Calculations on B₃₂PN₃₁(010) [Imm2] with r2SCAN+rVV10 yield a surface energy per unit area of 0.0 J/m^2.
With r2SCAN+U+rVV10, we obtain for the (102) surface plane of Ba₄CaCu₂O₆(CO₃) [Amm2] (remark: may be polar) a surface energy per unit area of 1.0 J/m^2.
With r2SCAN, we obtain for Mn₁₁Si₈(001) [Pnma] a surface energy per unit area of 2.0 J/m^2.
With r2SCAN, we obtain for HgCd₅O₆(11-1) [C2/m] a surface energy per unit area of 0.8 J/m^2.
With r2SCAN, we obtain for B2 iron rhodium(111) a surface energy per unit area of 2.4 J/m^2.
With r2SCAN+rVV10, we obtain for the (0001) surface plane of pilsenite (Bi₄Te₃) [R-3m] a surface energy per unit area of 0.2 J/m^2.
Calculations on Y₁₅ScAu₁₆(211) [Fm-3m] with PBEsol yield a surface energy per unit area of 1.2 J/m^2.
With r2SCAN, we obtain for the (20-1) surface of Li2SbF5 [Cm] (remark: may be polar) a surface energy per unit area of 0.8 J/m^2.